Calculated properties

Zr3Ti3Sn2Pb (P-62m) by r2SCAN+SOC => E_form -0.43 eV atom⁻¹
Ti3Mn8Al (P3m1) by r2SCAN => E_form 0.00 eV atom⁻¹
ordered PbHgS1.5Te0.5 (R3m) by MS1 (remark: doubtful: it includes the strain energy of another functional's geometry) => E_form -0.17 eV atom⁻¹
Ru5Pt3 (C2/m) by SevenNet-0 (machine-learned potential) => E_form 0.03 eV atom⁻¹
YInSe3 (R3m) by PET-OMAD-S+D3(BJ) (machine-learned potential) => E_form -1.14 eV atom⁻¹
InB5AsSb5 (P3m1) by SevenNet-l3i5 (machine-learned potential) => E_form 0.33 eV atom⁻¹
Al4SiO4 (Cmc21) by HSE06 => E_form -2.20 eV atom⁻¹
ZrSnTe4 (Cmc21) by r2SCAN+D3(BJ) => E_form -0.64 eV atom⁻¹
SrMgPt2Si2 (P-3m1) by r2SCAN => E_form -0.91 eV atom⁻¹
Co3IrGe4 (C2/m) by HSE06 => E_form -0.03 eV atom⁻¹
TaSn2S4Se2 (C2/m) by r2SCAN+rVV10 => E_form -0.69 eV atom⁻¹
Ca2C (Fm-3m) by HSE06 => E_form 0.36 eV atom⁻¹
PbB2Se4 (I422) by MACE-MPA-0 (machine-learned potential) => E_form -0.22 eV atom⁻¹
IrRhNiAg (Cmm2) by optPBE-vdW (remark: doubtful: it includes the strain energy of another functional's geometry) => E_form 0.30 eV atom⁻¹
Cs3RbK2Bi2 (P3m1) by HSE06 => E_form -0.42 eV atom⁻¹
Ni3Cu7 (C2/m) by r2SCAN => E_form 0.03 eV atom⁻¹
CdCoAl4O8 (F-43m) by revTPSS (remark: doubtful: it includes the strain energy of another functional's geometry) => E_form -2.44 eV atom⁻¹
TaW2B4 (Immm) by r2SCAN => E_form -0.49 eV atom⁻¹
LaSiO (R-3m) by MS1 => E_form -2.21 eV atom⁻¹
HfNbMnFe (F-43m) by PET-OMat-S (machine-learned potential) => E_form -0.20 eV atom⁻¹
Li2US3 (C2/m) by rMS-RPBEl (remark: doubtful: it includes the strain energy of another functional's geometry) => E_form -1.29 eV atom⁻¹
KHgF3 (Pm-3m) by SevenNet-l3i5 (machine-learned potential) => E_form -2.00 eV atom⁻¹
RuCu2Al4 (Cmmm) by MACE-MPA-0 (machine-learned potential) => E_form -0.40 eV atom⁻¹
Y4As3Bi (Cmmm) by PET-OMat-S (machine-learned potential) => E_form -1.35 eV atom⁻¹